First-principles data

BaSrNiO4 (#107) / r2SCAN+U / optical reflectivity R at 450 nm: 19 % / optical reflectivity R at 550 nm: 20 % / optical reflectivity R at 633 nm: 21 % / optical reflectivity R at 650 nm: 22 %
Rb3CrCl6 (R-3c) / r2SCAN+U+rVV10 shifted to the HSE06 gap / photon energy hν at the 1 per micron onset of direct absorption: 4.35 eV / calculated absorption onset relative to the band gap: 0.15 eV / photon energy hν at the 10 per micron onset of direct absorption: 4.77 eV / linear absorption coefficient (direct transitions, 589 nm): 0.00 per μm / limiting efficiency of a 0.5-micrometre-thick solar cell based on the direct absorption spectrum: 0.0 %
Rb2PtO2 (#139) / r²SCAN / electron occupation of the 4p subshell per rubidium atom: 6.0 / VBM-referenced center of mass of the occupied Rb 4p partial DOS: -10.39 eV / electron occupation of the 5d subshell per platinum atom: 8.2 / VBM-referenced center of mass of the occupied Pt 5d partial DOS: -2.43 eV / electron occupation of the 2p subshell per oxygen atom: 5.0 / VBM-referenced center of mass of the occupied O 2p partial DOS: -2.92 eV
Li2AgPO4 (I-42m) / HSE / calculated Eg: 3.94 eV